{"compound": "monoclinic Ir7Ga3", "space_group": "C2/m, #12", "system": "at the lattice parameters of Co7Ga3", "method": "r²SCAN", "remark": "doubtful: a control may not isolate what it is meant to, or may not be quite as described", "D(E) averaged from about 0.2 eV below to about 0.2 eV above EF [states/eV per atom]": 0.483}
{"compound": "monoclinic Pt2NiCu5", "space_group": "C2/m, #12", "method": "GGA-PBEsol", "D(E) averaged from about 0.2 eV below to about 0.2 eV above EF [states/eV per atom]": 0.521}
{"compound": "monoclinic Ti2WMoC4", "space_group": "C2/m, #12", "method": "DFT-LDA", "D(E) averaged from about 0.2 eV below to about 0.2 eV above EF [states/eV per atom]": 0.335}
{"compound": "orthorhombic V3Cu", "space_group": "Cmmm, #65", "method": "AM05", "D(E) averaged from about 0.2 eV below to about 0.2 eV above EF [states/eV per atom]": 0.924, "mean Fermi speed [10⁵ m/s]": 3.194}